| Compound | Space group | Case | Functional | Result |
|---|---|---|---|---|
| Na2ZnGeO4 | Pc | electrons in the conduction band | r²SCAN + spin-orbit coupling | 300 K Seebeck coefficient when doped to 1e+18 carriers per cubic centimeter -370 μV K⁻¹; 300 K Seebeck coefficient when doped to 1e+19 carriers per cubic centimeter -182 μV K⁻¹; 300 K Seebeck coefficient when doped to 1e+20 carriers per cubic centimeter -54 μV K⁻¹ |
| NiV3O8 | P1 | at 600 kelvin | r²SCAN+U | lattice contribution to the thermal conductivity 2.8 W m-1 K-1; phonon thermal conductivity of the isotopically pure crystal 2.8 W m-1 K-1; lattice thermal conductivity κL for 100 nm grains 2.4 W m-1 K-1; lattice heat diffusivity 0.85 mm²/s; isochoric heat capacity per unit volume 3.31 MJ/(m³ K); anharmonic phonon line width in % of frequency (heat-capacity-weighted average) 7.2 |